Simulation summary

At the r²SCAN level, MnFe3CoPd2Ni (C2/m) shows a magnetic moment per atom of 1.95 μ_B/atom.
At the r²SCAN level, a Sr dopant on a K site in InKH (R-3m) (on 1 of 8 sublattice sites) shows an a-axis lattice constant of 5.147 Å, a unit-cell parameter c of 20.64 Å, an avg. dopant–NN distance (4 neighbors) of 2.721 Å and a ΔV_atom/V_atom of -0.179 %.
At the r2SCAN+rVV10 level, the orthorhombic bismuth ferrite (100) surface (11.1 Å thin film) (remark: not the ground state; doubtful: the result may have an error that comes from the set-up or the analysis) shows a largest on-site spin moment of 4.056 Bohr magnetons.
According to r2SCAN+SOC, a Ba dopant on a La site (6-fold site) in Al4La3Si6 (P-3m1) (on 1 of 12 sublattice sites) (remark: doubtful: it includes the strain energy of another functional's geometry) has an energy of substitution of 0.84 eV.
At the PET-OMAD-S (machine-learned potential) level, ZnMgCu7Ca3 (R-3m) shows an E_f of -0.11 eV/atom.
At the vdW-DF-C09 level, a neutral Ir vacancy in Zr4IrPt (P4/mcc) (24-atom cell, from the pure elements) (remark: doubtful: it includes the strain energy of another functional's geometry) shows a formation enthalpy of 3.73 eV.
According to optB88-vdW, AlZr3C (Cmcm) has an electronic density of states near the Fermi level (within about 0.4 eV) of 0.726 states/eV per atom.
At the GGA-PBEsol level, the Ag3PSe4 (100) surface (Pmn2_1) (15.7 Å thin film) shows an electron affinity of 4.46 eV.
At the HSE level, the (110) surface of antifluorite Mg2Ge (Fm-3m) (9.0 Å film) (remark: doubtful: it includes the strain energy of another functional's geometry) shows a surface energy γ of 0.81 J/m².
At the GGA-PBEsol level, the (0001) surface of Fe3Pt (R-3m) (5.2 Å film) shows a WF of 4.63 eV.
At the EAM (force field) level, Ti3Mo (Fm-3m) shows a volume per atom of 17.2 Å³ per atom.
According to HSE, the AuMgBa (101) surface (P4/nmm) (11.9 Å thin film) has a WF of 3.29 eV.